{"formula": "monoclinic HfO₂", "sg": "P2₁/c", "case": "iridium substituting for hafnium, overall spin moment 0 μB when the defect charge is +1, 1 μB when it is 0", "xc": "DFT-r2SCAN", "remark": "the spin is unsure; a lower electronic state was found; from an extrapolated curve; such barriers missed their lab check, and real ones can be far lower", "classical electron capture barrier at charge +1 from the configuration coordinate diagram [eV]": 1.58}